Simulation summary

PBEsol run on HfSeTe, Bi incorporated on the Te sublattice in a sheet, substituted fraction x = 1/12 (remark: doubtful) finished: substitution energy = 1.57 eV
PBE run on InBP₂ [P-4m2], Ge incorporated on the In sublattice, substituted fraction x = 1/8 finished: substitution energy = 0.51 eV
PET-OMAD-S (machine-learned potential) run on InAl₃C₃ [P-6m2], Pb incorporated on the In sublattice, substituted fraction x = 1/4 finished: substitution energy = 0.51 eV
r2SCAN run on BaNb₃O₆ [R3m], Ta incorporated on the Nb sublattice, substituted fraction x = 1/9 (remark: doubtful: it includes the strain energy of another functional's geometry) finished: substitution energy = -0.06 eV
PBE run on ordered Ga₀.₇₅Al₀.₂₅As [Amm2], Be incorporated on the Al sublattice, substituted fraction x = 1/4 (remark: doubtful) finished: substitution energy = 1.02 eV
PET-OMat-S (machine-learned potential) run on C16 Zr2Ni [I4/mcm], Au substituting for Ni, 1 in 8 finished: substitution energy = -0.13 eV
PBE run on La₂PbS₄ [I-42d], Sb incorporated on the Pb sublattice, substituted fraction x = 1/4 (remark: doubtful) finished: substitution energy = 1.77 eV
PBEsol run on NbWS₃Te [P3m1], P incorporated on the S sublattice (site 1 of 3), substituted fraction x = 1/12 (remark: doubtful: it includes the strain energy of another functional's geometry) finished: substitution energy = 1.84 eV